{"formula": "RuNaO3", "sg": "C2/m, No. 12", "xc": "MACE-MPA-0 (machine-learned potential)", "remark": "doubtful: it relaxed to a cell whose proportions differ from the given one's by over 8%", "compression modulus [GPa]": 65}
{"formula": "IrSc3O", "sg": "R-3c, No. 167", "xc": "SevenNet-0 (machine-learned potential)", "compression modulus [GPa]": 105}
{"formula": "Mo3Sb", "sg": "Pm-3n, No. 223", "xc": "SevenNet-0 (machine-learned potential)", "compression modulus [GPa]": 205}
{"formula": "BiAu2AgCa4", "sg": "R-3m, No. 166", "xc": "r2SCAN", "compression modulus [GPa]": 40}
{"formula": "ZnNi12Ge3", "sg": "Im-3m, No. 229", "xc": "MACE-MPA-0 (machine-learned potential)", "compression modulus [GPa]": 178}
{"formula": "V4C3Si", "sg": "P63/mmc, No. 194", "xc": "HSE06", "compression modulus [GPa]": 274}
{"formula": "NiCo2TiSi2", "sg": "Pmn21, No. 31", "xc": "MACE-MPA-0 (machine-learned potential)", "compression modulus [GPa]": 182}
{"formula": "Al2CuTi6", "sg": "P-62m, No. 189", "xc": "r2SCAN", "compression modulus [GPa]": 128}
{"formula": "Ni4TaZr", "sg": "F-43m, No. 216", "xc": "PET-OMat-S (machine-learned potential)", "compression modulus [GPa]": 187}
{"formula": "Al2GaNP2", "sg": "Imm2, No. 44", "xc": "PBEsol", "compression modulus [GPa]": 105}
{"formula": "PdNiCo6Fe", "sg": "Cm, No. 8", "xc": "MACE-MPA-0 (machine-learned potential)", "compression modulus [GPa]": 178}
{"formula": "ZrHfGe", "sg": "P-62m, No. 189", "xc": "MACE-MPA-0 (machine-learned potential)", "compression modulus [GPa]": 134}
{"formula": "SnSi2Ge3", "sg": "Pm, No. 6", "xc": "PET-OMat-S (machine-learned potential)", "compression modulus [GPa]": 60}
{"formula": "Al3Ag2Cu2", "sg": "P1, No. 1", "xc": "PBEsol", "compression modulus [GPa]": 115}
{"formula": "WTa2O6", "sg": "P42/mnm, No. 136", "xc": "PET-OMat-S (machine-learned potential)", "remark": "doubtful: it relaxed to a cell whose proportions differ from the given one's by over 8%", "compression modulus [GPa]": 208}
{"formula": "Ba2SrZn3O6", "sg": "C2", "xc": "MACE-MPA-0 (machine-learned potential)", "compression modulus [GPa]": 81}
{"formula": "Ca3NiAl3Si2", "sg": "P-62m", "xc": "PET-OMat-S (machine-learned potential)", "compression modulus [GPa]": 69}
{"formula": "In5AgNi2Pd2", "sg": "P3m1, No. 156", "xc": "MACE-MPA-0 (machine-learned potential)", "compression modulus [GPa]": 84}
{"formula": "AlCd2AgS4", "sg": "I-42m, No. 121", "xc": "PET-MAD-S 1.6 (machine-learned potential)", "compression modulus [GPa]": 62}
{"formula": "HgPbTe2", "sg": "P4/mmm", "xc": "r2SCAN", "compression modulus [GPa]": 43}
{"formula": "AlZr3Se", "sg": "Cmcm, No. 63", "xc": "PBEsol", "compression modulus [GPa]": 113}
{"formula": "Ba3Zr2PbO9", "sg": "P-3m1", "xc": "MACE-MPA-0 (machine-learned potential)", "compression modulus [GPa]": 132}
{"formula": "Al7P4Sb3", "sg": "R3", "xc": "r2SCAN", "compression modulus [GPa]": 73}
{"formula": "Pd3CuAu4", "sg": "Cmmm", "xc": "EAM (force field)", "compression modulus [GPa]": 170}
{"formula": "chalcopyrite ZnGeSb2", "xc": "LDA", "compression modulus [GPa]": 60}
{"formula": "BaRhIrSn2", "sg": "I-4m2", "xc": "PET-OMat-S (machine-learned potential)", "compression modulus [GPa]": 58}
{"formula": "Al2CoPt2Pd4", "sg": "Cm, No. 8", "xc": "EAM (force field)", "remark": "doubtful: it relaxed to a cell whose proportions differ from the given one's by over 8%", "compression modulus [GPa]": 200}
{"formula": "MgCdTi2N4", "sg": "Pc", "xc": "PET-OMat-S+D3(BJ) (machine-learned potential)", "compression modulus [GPa]": 145}
{"formula": "Cu5Ni2Co3", "sg": "P3m1, No. 156", "xc": "PET-OMat-S (machine-learned potential)", "compression modulus [GPa]": 167}
{"formula": "Ni2YLaO5", "sg": "Pm, No. 6", "xc": "r2SCAN", "compression modulus [GPa]": 153}
{"formula": "FePt2Ni6", "sg": "C2/m", "xc": "SevenNet-0 (machine-learned potential)", "compression modulus [GPa]": 239}
{"formula": "TaPtGe", "sg": "P21/m", "xc": "MACE-MPA-0 (machine-learned potential)", "compression modulus [GPa]": 154}